First-principles data

BaCaCu10 (space group Pmmm); DFT (r2SCAN); ρλ along the worst axis: 19.1 ×10⁻¹⁶ Ω m²
Zr3RuRh2Ga3 (space group P-62m); DFT (r2SCAN); ρλ along the worst axis: 27.0 ×10⁻¹⁶ Ω m²
Pt8IrV2 (space group C2/m, no. 12); DFT (r2SCAN); ρλ along the worst axis: 16.5 ×10⁻¹⁶ Ω m²; current spin polarization: 19 %
Zn3Ni2La4 (space group P2/m, no. 10); DFT (r2SCAN); ρλ along the worst axis: 25.7 ×10⁻¹⁶ Ω m²